Calculations on Hf₂FePdP₂ (P4̄m2, no. 115) with HSE yield a computed minimum vertical band gap of 1.838 eV and a harmonic mean of the directional hole effective masses of 0.714 m0. With ωB97X, we obtain for Cu3AgZn2Si2Te8 (C2) (+1% biaxial strain in the (010) plane, other dimensions held) a computed minimum vertical band gap of 5.125 eV and a median of the energy distribution of optical transitions of 9.043 eV. Calculations on Ti₂Sn₃S₅Se₅ (Cm, no. 8) (under biaxial strain of +4.5% in the (001) plane) with PBE0 yield a computed minimum vertical band gap of 1.516 eV. Calculations on SnHfO₄ (Cc, no. 9) with GGA-PBEsol yield a computed minimum vertical band gap of 3.834 eV. With GW (G₀W₀@r2SCAN), we obtain for Ag2LaSbTe3S (Pm) (on the lattice of Na2LaSbTe3S) a computed minimum vertical band gap of 1.449 eV. With evGW@r2SCAN, we obtain for Hg₂BiSbO₆ (R3̄, no. 148) a computed minimum vertical band gap of 3.312 eV and a median of the energy distribution of optical transitions of 7.449 eV. Calculations on Y₂HfO₅ (Cmcm, no. 63) (under biaxial strain of -1.2% in the (001) plane) with PBE0@PBE yield a computed minimum vertical band gap of 6.807 eV. Calculations on stannite Cu₂HgSnSe₄ (I4̄2m, no. 121) with HSE yield a computed minimum vertical band gap of 0.309 eV. In the lab, Cu2HgSnSe4 (I-42m) shows a band gap of 0.17 eV (stannite, 300 K, direct). Calculations on SO2 (Aea2) with DD-PBE0 yield a computed minimum vertical band gap of 7.034 eV. With LC-ωPBE, we obtain for Mg2GeSe4 (Fd-3m) a computed minimum vertical band gap of 5.054 eV. In experiments on Mg2GeSe4 (orthorhombic, Pnma), the band gap is 2.02 eV (single crystal). With LDA, we obtain for C₂₃H₁₂F₃NO₆S₄ (P1̄, no. 2) a computed minimum vertical band gap of 0.898 eV. Calculations on AgCdGaTe2Se (Cc) (-1.5% biaxial strain in the (100) plane) with PBEsol+D3 (remark: doubtful: the gap is so narrow that the bands may be crossed or inverted) yield a computed minimum vertical band gap of 0.103 eV. Calculations on ilmenite-type LN (+1.5% [11̄00] uniaxial strain) with r²SCAN yield a computed minimum vertical band gap of 4.335 eV. In experiments on unstrained LiNbO3 (R3c), the smallest direct gap is 4.3 eV (single crystal, 298 K, direct transition). With r2SCANh, we obtain for LiH₄PCO₃ (P2₁/c, no. 14) (-1.2% [010] uniaxial strain) a computed minimum vertical band gap of 7.670 eV. Calculations on C6H6N4O2 (P-1) (-1% biaxial strain in the (100) plane) with HISS yield a computed minimum vertical band gap of 4.706 eV. With GW (G₀W₀@HSE06), we obtain for Mg₆S₂SeTe₃ (P3m1, no. 156) a computed minimum vertical band gap of 3.287 eV.